Simulation summary

Mo(NH3)Cp2 adsorbed on Mo/N-terminated β-Mo2N(001) was studied in r2SCAN+rVV10//rev-vdW-DF2 (remark: the same calculation in rev-vdW-DF2 missed its lab check; an adsorbate's ring lies on the surface, and has nearly left its metal), where its formation energy (against Mo(s), CH4(g), NH3(g) and H2(g)) equals 9.40 eV.

A Ga atom (neighbours O at 1.84, 1.86 and 1.91 Å; H at 1.58 Å; nearest metal Zn at 2.96 Å; 1.58 Å from the defect) at an O vacancy holding one H (charge +1; as H on metal; the missing O was bonded to 1 Ga and 3 Zn; nearest metals Ga at 1.7 Å, Zn at 2.2 Å, Zn at 2.3 Å, Zn at 2.6 Å and Zn at 3.4 Å) in amorphous gallium zinc oxide with an atomic Ga:Zn ratio of 1:2 was studied in r2SCAN ΔSCF (remark: not checked against measurements; a learned potential made the glass; without the cell's charged background, about 0.2 eV higher per unit of positive charge), where its core-level Ga 2p binding-energy shift (relative to its element's mean in the defect-free film) equals 0.04 eV.

the reaction MoH2(EtCp)2* + O* → MoH2(cyclo[C(CH2CH2)CHCHCHCH])(EtCp)* + OH* on Mo(110) precovered with 9.1 O per nm² (slab area 1.75 × 10⁻¹⁴ cm² per cell) was studied in rev-vdW-DF2 (remark: this method missed its lab check on clean surfaces' barriers; an adsorbate's ring lies on the surface, and has nearly left its metal), where its activation barrier from the separately adsorbed reactants equals 2.47 eV.

Within rev-vdW-DF2, CH$_{2}$CH$_{2}$OH* on O-precovered Ru(0001), 9.8 O nm⁻² (slab area 1.02 × 10⁻¹⁴ cm² per cell) is found to have a net Bader charge on the adsorbate of -0.06 e, a work function change on adsorption of -0.84 eV and a highest harmonic wavenumber of the adsorbate of 3561 cm-1.

Within PBEsol on HSE06 geometries, a tin dopant on a hafnium site neighboring a sulfur dopant on an oxygen site in monoclinic HfO$_{2}$ (P2$_{1}$/c, no. 14) (charge +1, spin 1/2, on the O site with 3 Hf at a mean 2.08 Å, about C1 symmetry, nucleus: Hf with 6 O at 2.06 to 2.18 Å and 1 S at 2.48 Å, 2.48 Å from the atom with the most spin) (remark: this charge is never the stable one) is found to have a net spin on the atom (in its Voronoi cell) of 0.001 electrons.

Within DD-PBE0 on HSE06 geometries, a lithium dopant on a zinc site neighboring a lithium dopant on a zinc site in InGaZnO$_{4}$ (P2/m, no. 10) (Ga and Zn ordered in rows, charge -1, spin 1/2, about Cs symmetry, nucleus: Ga with 5 O at 1.88 to 2.12 Å, 1.89 Å from the atom with the most spin) (remark: the isotropic part lacks core polarization) is found to have an isotropic ⁶⁹Ga hyperfine coupling a of -102 MHz and an axial ⁶⁹Ga hyperfine coupling b (A∥ = a + 2b) of -1.03 MHz.

Within PW6B95-D3(BJ)//ωB97X-D3(BJ), an intermediate (IM) formed from TiCl$_{4}$ and SiHCl en route to the insertion product Ti(SiHCl$_{2}$)Cl$_{3}$ in the gas phase (off-path singlet with both the original and the newly formed bonds) (remark: not checked against measurements) is found to have an enthalpy at 298 K relative to the separated reactants of -91.6 kJ/mol.

Within r2SCAN on r2SCAN+rVV10 geometries, an O atom (in a molecule with no bond to the surface; bonded to C; one of 6 alike) of intact adsorbed dicobalt hexacarbonyl tert-butylacetylene on (101)-oriented α-cristobalite SiO$_{2}$ with a single-silanol surface concentration of 4.9 × 10¹⁴ cm⁻² (at a coverage of 0.61/nm²) is found to have a Bader charge of O (ground state) of -1.14 e, a Bader charge of O (with the core hole, counting its charge) of -0.67 e, an adsorbate's gain of Bader electrons with the core hole (which overstates the charge transfer) of 0.04 and a range of the initial-state O 1s shifts over the like atoms (highest less lowest) of 0.23 eV.

Within LC-ωPBE-D3(BJ)/SMD//B3LYP-D4, Si-O bond breaking by H2O in the water-solvated Si(OH)$_{2}$F-OSiH$_{3}$ cluster model of SiO$_{2}$ (extra explicit H2O: 6, medium: pure water, mechanism: associative) (remark: this method missed its lab check; the change with temperature is unreliable) is found to have a log10 of the Eyring rate per bond in s⁻¹ (80 °C, in pure water) of 4.2 and a log10 of the Eyring rate per bond in s⁻¹ (160 °C, in pure water) of 3.9.

The ligand transfer F* + SiHCl(CH3)2 → Cl* + SiHF(CH3)2, which hands Cl to a top Sn atom (originally bonded to 5 O and 1 F) on fluorine-terminated rutile SnO$_{2}$(110) at 9.3 F nm⁻² (periodic surface cell, 1.29 nm² in area) was studied in transition-state theory on RPBE//r2SCAN+rVV10 (remark: r2SCAN+rVV10 missed its lab check on barriers; a lower path may exist; sensitive to the slab's thickness), where its log10 of the rate of crossing the barrier in s⁻¹ (from the gas at 1 Torr, per free site, 150 °C) equals -21.1, its log10 of the rate of crossing the barrier in s⁻¹ (from the gas at 1 Torr, per free site, 250 °C) equals -17.0 and its log10 of the rate of crossing the barrier in s⁻¹ (from the gas at 1 Torr, per free site, 350 °C) equals -14.1.

Within PBEsol with a finer k-mesh on r2SCAN+rVV10 geometries, a shorted capacitor of wurtzite AlN (0001) between Pt(111) electrodes (8 cation planes thick, fcc Pt strained to fit the film, abrupt single-domain model, with 1 N added for each outermost cation at its top interface, polarized away from the top interface) (remark: not checked against measurements; an electrode reconstructed; an electrode reconstructed in the reference capacitor; includes any change in the interface's reconstruction) is found to have an energy change from the stoichiometric interface (relative to N2 at 0 K, uncorrected) of 1.31 eV per N added.

near-interfacial V_O defect with one H atom added, a-HfO$_{2}$ on a-Al$_{2}$O$_{3}$ (1.9 angstroms inside the HfO$_{2}$ (amorphous) from interface 1) was studied in TASK (remark: one site in one model; the same calculation in HSE06 missed its lab check), where its transition level above valence band of amorphous HfO2 (+1/-1) equals 3.90 eV.

Within RPBE//r2SCAN+rVV10, the reaction O-H* + SiH3(NiPr2) → O-SiH3* + HNiPr2 (first ligand exchange) on hydroxylated bixbyite In$_{2}$O$_{3}$(111) with 3.4 bridging OH/nm² (slab model with a 1.78 nm² lateral cell) (remark: r2SCAN+rVV10 missed its lab check on barriers; a barrierless path may exist; a lower path may exist; the path ends above the lowest product, and the step's own rise may be far lower; the saddle may be that of another motion) is found to have an overall barrier (largest rise from any state to a later one, desorption included) of 0.81 eV.

Within B3LYP-D4/C-PCM, the intermediate in the aqueous cleavage of the Ge-O bond of Ge(OH)3-OSiH3 (a cluster model of SiGe's oxide) by water (1 further explicit water, in pure water, associative path; at this point: adduct) is found to have a Ge-O distance (bond to the leaving group) of 1.823 Å.

the third transition state in the aqueous cleavage of the W-O bond of WO2(OH)-OWO2OH (a cluster model of WO3) by two HF (3 further explicit waters, etchant at 1 mol/L, its parts already together, a path on which the metal first binds the new group; at this point: W-O breaks) was studied in B3LYP-D4/C-PCM, where its W-O distance (bond to the leaving group) equals 3.256 Å and its magnitude of the imaginary frequency equals 62 cm-1.

the reaction Pt(CH3)(cod)* → Pt(CH3)* + cod* on Pt(111) (cod: 1,5-cyclooctadiene) was studied in optB88-vdW//rev-vdW-DF2 (remark: the same calculation in rev-vdW-DF2 missed its lab check), where its activation barrier from the adsorbed reactant equals 0.71 eV.